c-In2O3, C_O center, charge +3, spin 1/2, about C1 symmetry, nucleus: In with 5 O at 2.04 to 2.33 Å, 3.8 Å from the atom with the most spin
functional: HSE06 hybrid DFT
remark: this charge is never the stable one; the isotropic part lacks core polarization
A_iso(¹¹⁵In): 184 MHz
anisotropic ¹¹⁵In hyperfine interaction constant b (A∥ = a + 2b): 5.35 MHz